When cubic bismuth monotelluride [No. 225] is calculated with GFN1-xTB (tight binding), the bulk modulus B_0 is 98 GPa.
We ran r2SCAN on hexagonal ordered Sn₀.₂₅Ge₀.₇₅ [No. 186] and found that its volume per atom is 25.8 Å3/atom.